According to HSE06 on r²SCAN geometries, an O atom (bonded to 2 In, 1 Ga and 1 Zn at 1.85 to 2.44 Å) in In-Ga-Zn oxide (amorphous, 1:1:2 metal atomic ratio) (defect-free, quenched sample 1) (remark: such values missed their lab check; a learned potential made the glass) has a C_Q(¹⁷O) of -2.43 MHz.
According to HSE06 on r²SCAN geometries, an O atom (bonded to 2 In and 1 Ga; to 2 In and 2 Ga without the defect; 2.64 Å from the defect) at an O vacancy (charge 0; the missing O was bonded to 4 In; nearest metals In at 1.7 Å, In at 2.1 Å, In at 2.5 Å, In at 2.6 Å and Ga at 3.8 Å) in amorphous In-Ga oxide (In:Ga = 1:1) (remark: such values missed their lab check; a learned potential made the glass; includes a lasting rearrangement of the glass; the sign means little, as η is near 1) has a C_Q(¹⁷O) of 1.42 MHz.